Calculated properties

Q: What does PBE give for Mg4O9As2 (P-4m2, #115)?
A: The E_f is -1.93 eV per atom.

Q: What does PBE give for Gd3Ni2 (Pnma)?
A: The E_f is -0.28 eV per atom.

Task: estimate the r2SCAN result for PtAu7In2 (Cmmm) (no spin).
Answer: E_f -0.14 eV per atom

Task: estimate the r²SCAN+rVV10 result for AcAg2KTe4 (I4mm, #107).
Answer: E_f -0.89 eV per atom

Task: estimate the HSE06 result for Lu2CS (R-3m).
Answer: E_f -1.45 eV per atom

Task: estimate the r2SCAN result for AlTl2LiF6 (P4/mmm, #123).
Answer: E_f -2.94 eV per atom

Task: estimate the PBE result for BiLa (Pm-3m, #221).
Answer: E_f -0.83 eV per atom
As measured, BiLa (NaCl type, Fm-3m) has a formation enthalpy of -53 kcal/mol.

Q: What does r2SCAN give for Cu2ZrMg (Fm-3m, #225)?
A: The E_f is -0.18 eV per atom.